Calculated properties

Task: estimate the DFT-r2SCAN result for InGaAl2Sb4 [Cm].
Answer: volume 30.7 Å³/atom